1. amorphous InGaZnO4 of low density (4.75 g/cm³), O atom (bonded to 2 In and 2 Zn; 2.53 Å from the defect) at an O vacancy holding two H (charge +2; as one H on metal and a hydroxyl; the missing O was bonded to 2 In and 1 Ga; nearest metals Ga at 1.7 Å, In at 2.0 Å, In at 2.4 Å, Ga at 3.3 Å and Zn at 3.8 Å): r²SCAN (remark: not checked against measurements; a learned potential made the glass; without the cell's charged background, about 0.2 eV higher per unit of positive charge; with the core hole its sign may differ) initial-state ΔBE(O 1s) vs. the O mean in the defect-free film 0.33 eV, O 1s BE shift (initial state only, same atom, defective minus pristine) 0.62 eV